Computed values

At the GGA-PBEsol level, Mg2Ni3As (No. 166) shows a volume of 13.4 Å³/atom. At the GGA-PBEsol level, AlBN2 (No. 115) (-3% biaxial strain in the (110) plane) shows a volume of 7.7 Å³/atom. At the PET-OMat-S+D3(BJ) (machine-learned potential) level, ilmenite-type ZnSnO3 (-0.5% uniaxial strain along [0001]) shows a volume of 11.6 Å³/atom. At the r²SCAN level, MgCd2Zn3Te6 (No. 25) shows a mean electron effective mass of 0.12 m_e.